{"compound": "BaAuScSe3", "space_group": "Cmcm", "method": "r2SCAN+rVV10", "cell volume per atom [Å³ per atom]": 25.0}
{"compound": "Ti6CoP2", "space_group": "No. 189", "method": "DFT-r2SCAN", "remark": "With all its spins parallel, the crystal lies 4.7 meV per spin above this order in r2SCAN, which is far less than in the model. So its spins don't follow the model, and none of these values can be relied on", "Weiss temperature θW [K]": -91}